SrCd11 (I41/amd): calculated and measured properties

Density: calculated: r²SCAN 7.94 g/cm³ | expt.: 7.91 g/cm³ (BaCd11 type, X-ray density, X-ray powder diffraction)